Cl/Ge(001)-(2×1), Cl-covered everywhere but the reaction site, reaction GaCl3(g) → GaCl2* + Cl* (dissociative adsorption) at the two atoms of one dimer (bare Ge and bare Ge), 2.56 nm² cell; HSE06-D3(BJ)//r2SCAN+rVV10 (remark: not checked against measurements); E(product) − E(separated reactants) -1.88 eV
amorphous In-Zn oxide (In:Zn = 2:1), O atom (bonded to 3 In; 3.13 Å from the defect) at an O vacancy holding one H (charge -1; as H on metal; the missing O was bonded to 3 In; nearest metals In at 1.5 Å, In at 2.1 Å, In at 2.4 Å, Zn at 2.4 Å and In at 3.6 Å); DFT-r2SCAN (remark: not checked against measurements; a learned potential made the glass; it may ionize in a larger cell; metals trap two of the electrons, and in HSE06 such forms are almost never as stable as charge +1; includes a lasting rearrangement of the glass; without the cell's charged background, about 0.2 eV higher per unit of positive charge; with the core hole its sign may differ); initial-state O 1s core-level shift (CLS) from the mean O binding energy in the defect-free film -0.03 eV; O 1s binding energy shift in the initial-state approximation, relative to the same atom without the defect 0.37 eV
CNH/Al3Sc(111) with mixed Al/Sc termination; rev-vdW-DF2; minimum adsorbate–surface C–Al distance 1.95 Å; minimum adsorbate–surface C–Sc distance 2.35 Å; minimum adsorbate–surface N–Al distance 2.05 Å; minimum adsorbate–surface N–Sc distance 2.32 Å; adsorbate C–N bond length 1.52 Å; adsorbate N–H bond length 1.03 Å
reaction Mo(CH2CHCH2)Cp(CO)2* → Mo(CH2CHCH)Cp(CO)2* + H* on Mo(110) precovered with 1.1 (Cp) per nm², 1.75 nm² cell; r2SCAN+rVV10//rev-vdW-DF2 (remark: the same calculation in rev-vdW-DF2 missed its lab check on clean surfaces' barriers); transition-state energy relative to the gas-phase reactant -5.10 eV; ΔΔE_TS (covered − clean, each vs. gas phase) -0.26 eV
beta-silicon nitride in No. 176, carbon-hydrogen pair (C_Si–H_i), in its lowest form at each charge; DFT-HSE06 (remark: not checked against measurements); relaxation volume at charge -3, Fermi level at the top of the valence band 5.3 Å³; relaxation volume in charge state -3 with the Fermi level at the conduction band minimum -1.4 Å³; formation energy shift per percent of tensile biaxial (001) strain, q = -3, at E_F = E_V -127 meV/%; strain sensitivity of the defect formation energy under [100] uniaxial tensile stress, signed minimum over orientations (q = -3, Fermi level at VBM) -126 meV/%; formation energy change per unit tensile strain under [100] uniaxial stress, highest value over orientations, q = -3, E_F at the valence band maximum 125 meV/%
w-AlN:Sc with Sc at 41.7% of cation sites, stress-free, one quasi-random Al28Sc20N48 cell; DFT-HSE06 (remark: this method missed its lab check); theoretical E_gap (counting any defect levels) 4.48 eV
P42/nmc-phase HfO2 whose cation sites are 9.38% Be and whose O sites are 4.69% vacant, the vacancies compensating the dopant, stress-free, one quasi-random Hf29Be3O61 cell; r2SCAN+rVV10 (remark: the tetragonal cell is distorted, and is tetragonal only on average); Z*(Be), mean 1.96 e; Z*(Hf), mean 5.10 e; Z*(O), mean -2.52 e
an isolated pair of neutral Ca and Cd atoms, lowest electronic state found, head-on collision, by centre-of-mass energy; scalar-relativistic CCSD(T) (remark: not checked against measurements); distance of closest approach at 1000 eV 0.597 Å; distance of closest approach at 3000 eV 0.4061 Å
α-cristobalite SiO2(101) with OSiMe3 and OH coverages of 2.4 and 2.4 nm⁻², C atom (bonded to 2 H, C and Al; C-C 1.53 Å, C-Al 1.98 Å) of intact adsorbed AlEt3, coverage 0.61 per nm²; PBEsol ΔSCF on r2SCAN+rVV10 geometries (remark: not checked against measurements; one of several forms of this termination); carbon 1s core-electron binding energy shift (ΔCEBE) from C bonded to 2 H, C and Al in an isolated Al(C₂H₅)₃ molecule -1.50 eV
TaNBr4* → TaNBr3* + Br* on the N-terminated ε-TaN(10-11) surface; r2SCAN+rVV10//rev-vdW-DF2 (remark: the same calculation in rev-vdW-DF2 missed its lab check); E_a from the adsorbed reactant 0.17 eV
wet-etch step in which aqueous OH⁻ breaks the Hf-O bond of the HfO2 cluster model Hf(OH)3-OHf(OH)3, 4 further explicit waters, etchant at 1 mol/L, hydrolysis; PBE0-D3(BJ)/SMD//B3LYP-D4 (remark: this method missed its lab check; the change with temperature is unreliable; the metal has fewer neighbors than in many solids, so may react far more easily than its film; the metal may hold too few waters; ωB97M-V's barriers on metals are below measured ones; forms with a further bridge, which can be much lower, were left out); log10 of the per-bond transition state theory rate in s⁻¹ at 80 °C in 1 M etchant 6.0
parallel bilayer of H-MoTe2 midway between AbA BcB and AbA CaC stacking, at +1% biaxial strain, sites lettered from the bottom, anions in capitals; DFT (LDA) (remark: not checked against measurements); total energy referenced to the AbA BcB-stacked structure 28.21 meV per unit cell; vertical distance between the nearest atomic planes of adjacent layers 3.488 Å
tetragonal AlTiN2 in No. 141, cobalt-on-titanium substitution (CoTi), an ordered alloy; DFT-r2SCAN; net Bader charge of cobalt 0.94 e; magnetic moment on the Co atom 2.01 μB; relaxation volume -0.7 Å³; nearest Co–N separation 2.13 Å
amorphous In-Ga-Zn oxide (In:Ga:Zn = 5:1:3), O atom (neighbours Zn at 1.84 Å (which has 3 O), Zn at 2.01 Å (5 O), In at 2.18 Å (6 O), In at 2.22 Å (6 O); 3.13 Å from the defect) at an O vacancy (charge +2; the missing O was bonded to 1 Ga and 2 Zn; nearest metals Zn at 2.4 Å, Zn at 2.5 Å, Ga at 2.7 Å, In at 2.9 Å and Ga at 3.4 Å), 1 eV broadening, energy scale calibrated to ZnO's measured peak; LAK with a full core hole on r2SCAN geometries (remark: such values missed their lab check; a learned potential made the glass); leading-edge position of the O K-edge XAS at σ_abs = 0.25 Mb 530.94 eV; normalized first moment of the O K-edge XAS spectrum over 528–548 eV 538.48 eV; photon energy of the 1st of 3 absorption maxima at the oxygen K edge 535.1 eV; photon energy of O K-edge absorption peak 2 of 3 538.5 eV; O K-edge photoabsorption peak location (no. 3 of 3) 540.5 eV
tetragonal copper dialuminide in No. 140, migration of a lattice Al atom into a neighboring V_Al site, 3.19 Å jump with fractional vector 0.18, -0.5, 0; r2SCAN + a wind-force scattering model (remark: this method missed its lab check); electromigration wind-force coefficient K, Z*_wind × ρ, with j parallel to the jump vector (negative = force in the direction of electron flow) -133 uOhm cm
the gas-phase reaction CH3N(CH3)CH2C(CH3)O → CH3C(CH2)O + N(CH3)2; optB88-vdW//PBE0-D3(BJ) (remark: not checked against measurements); enthalpy of reaction at 298 K 280.2 kJ/mol
Co solute atom in the Σ9 (221)/[1-10] symmetric tilt GB of face-centred cubic Rh, substituting on the most compressed Rh site, one solute atom per 0.87 nm²; DFT-r2SCAN (remark: this method missed its lab check); segregation energy relative to a substitutional site in bulk Rh (negative = favorable segregation) -0.08 eV
cubic tungsten in No. 229, Ti solute substituting for W at the 71° mixed dislocation with Burgers vector 1/2⟨111⟩, Burgers vector 1/2⟨111⟩, line along ⟨111⟩, glide plane (110), one defect per 8.2 Å of line; RPBE on PBEsol geometries (remark: the same calculation in r2SCAN missed its lab check); E_b to the dislocation, positive if attractive 0.16 eV
formation of [WO2(C2H4NO2)(C2H5NO2)(OH)] and H2O from [WO2(C2H4NO2)(OH)(H2O)] and C2H5NO2 in aqueous solution, ligand, in any protonation state: glycinate; DLPNO-CCSD(T)/CBS//B3LYP-D4 plus ωB97M-V/SMD solvation with no outer waters (remark: not checked against measurements, and ωB97M-V/SMD's mean absolute error on binding constants is 8.1 log units); logarithm of the equilibrium constant (log_10 K) at 25 °C 3.2
interstitial O in amorphous Ga-Zn oxide (Ga:Zn = 5:1), at a site where it rests at charge 0 as a peroxide ion, with O bonded to Ga at 1.87 Å, and O bonded to Ga at 1.87 Å, Ga at 2.11 Å, Fermi level at the conduction band minimum, against ½O2; HISS (remark: a learned potential made the glass; not checked against measurements, and a related check on crystals missed; a single hole may be bound too weakly; one site in one model; includes a lasting rearrangement of the glass); formation energy in charge state -1 -0.52 eV
a-InGaZnO4 model prepared by cooling at 270 K/ps, In atom (bonded to 5 O; 3.59 Å from the defect) at an O vacancy holding one H (charge -1; as H on metal; the missing O was bonded to 2 In, 1 Ga and 1 Zn; nearest metals Ga at 1.8 Å, Zn at 1.9 Å, In at 2.3 Å, In at 3.5 Å and In at 3.6 Å); HSE06 on r2SCAN geometries (remark: such values missed their lab check, which had only other elements; a learned potential made the glass; metals trap two of the electrons, and in HSE06 such forms are almost never as stable as charge +1; includes a lasting rearrangement of the glass); ¹¹⁵In quadrupolar coupling constant C_Q -148 MHz
[Co(CN)(H2O)5]+ (solvent: water), octahedral, quartet, ligand bound by 1 C; ligand, in any protonation state: cyanide; ωB97M-V/SMD//B3LYP-D4 with no outer waters; net atomic charge of cobalt from intrinsic atomic orbitals 1.39 e; intrinsic atomic orbital (IAO) charge of the CN ligand -0.81 e; ⟨q_IAO⟩ of the H₂O ligands 0.08 e; maximum hydrogen IAO charge 0.434 e; spin population ρ_s(Co) 2.79
shorted FeCAP made of (001)-oriented Pca21 Hf0.5Zr0.5O2 and Mo(110) electrodes, 8 cation planes thick, ordered alloy, at +2% biaxial strain, bcc Mo strained to fit the film, abrupt single-domain model, polarization counted from cubic fluorite; r2SCAN+rVV10 (remark: not checked against measurements); out-of-plane internal field E_int in the film (positive if parallel to the polarization) -0.6 MV/cm
gas-phase dissociation SiCl2(NMe2)2⁻ → SiCl2(NMe2) + NMe2⁻; ωB97M-V//ωB97X-D3(BJ) (remark: not checked against measurements; the ion is at best metastable; a dipole-bound anion wouldn't show in this basis); dissociation energy at 0 K 3.52 eV
polar o-phase (Pca21) ZrO2 (111) layer between two grounded Rh (111) contacts, 6 cation planes thick, fcc Rh strained to fit the film, abrupt single-domain model, polarization counted from cubic fluorite; PBEsol with a finer k-mesh on r2SCAN+rVV10 geometries (remark: the same calculation in r2SCAN+rVV10 missed its lab check; includes any change in the interface's bonding); Φ_n(P away from electrode) − Φ_n(P toward electrode) -0.10 eV
the gas-phase dissociative ionization e⁻ + Ta(CF3)Cl4 → Ta(CF3)Cl3 + Cl⁺ + 2 e⁻; PBE0-D3(BJ)//ωB97X-D3(BJ) (remark: not checked against measurements); 0 K thermochemical threshold energy 16.70 eV
the gas-phase dissociative ionization e⁻ + Co(CO)(NO)(PF3) → Co(NO)(PF3)⁺ + CO + 2 e⁻; r2SCAN-D4//ωB97X-D3(BJ) (remark: not checked against measurements); 0 K thermochemical threshold energy 9.59 eV
isolated neutral H–Rb atom pair, lowest electronic state found, relative to the separate atoms; scalar-relativistic LDA (remark: not checked against measurements); two-body interaction energy at 0.25 Å separation 484.7 eV; two-body interaction energy at 0.3 Å separation 328.6 eV; two-body interaction energy at 0.35 Å separation 235.6 eV; two-body interaction energy at 0.4 Å separation 175.3 eV; two-body interaction energy at 0.45 Å separation 133.3 eV; two-body interaction energy at 0.5 Å separation 102.5 eV
aqueous equilibrium [Fe(CN)5(H2O)]³⁻ + CN⁻ ⇌ [Fe(CN)6]⁴⁻ + H2O, ligand, in any protonation state: cyanide; r2SCAN-D4/SMD//B3LYP-D4 with no outer waters (remark: the same calculation in ωB97M-V/SMD missed its lab check; the method's mean absolute error on like measurements is 8.8 log units; a species may have a lower form); log K for binding at 25 °C 13.1
isolated neutral He–La atom pair, lowest electronic state found; scalar-relativistic r2SCAN; HOMO eigenvalue at an interatomic distance of 0.35 Å -3.22 eV; HOMO eigenvalue at an interatomic distance of 0.4 Å -3.15 eV; HOMO eigenvalue at an interatomic distance of 0.45 Å -3.04 eV; HOMO eigenvalue at an interatomic distance of 0.5 Å -2.30 eV; HOMO eigenvalue at an interatomic distance of 0.6 Å -2.90 eV; HOMO eigenvalue at an interatomic distance of 0.7 Å -3.04 eV
gaseous Ga(AsH3), name: (arsine)gallium; ωB97M-V//ωB97X-D3(BJ); energy of the optimised cation relative to the vertically ionised molecule -0.12 eV; change in anion energy upon geometry optimization from the neutral structure -0.09 eV
amorphous In-Ga oxide (In:Ga = 1:5), Ga atom (bonded to 4 O; 2.75 Å from the defect) at an O vacancy (charge +2; the missing O was bonded to 4 Ga; nearest metals Ga at 2.2 Å, Ga at 2.2 Å, Ga at 2.5 Å, Ga at 2.7 Å and Ga at 3.5 Å); DFT-r2SCAN (remark: not checked against measurements; a learned potential made the glass; without the cell's charged background, about 0.2 eV higher per unit of positive charge; with the core hole its sign may differ); initial-state Ga 1s core-level shift (CLS) from the mean Ga binding energy in the defect-free film -0.59 eV; Ga 1s binding energy shift in the initial-state approximation, relative to the same atom without the defect -0.40 eV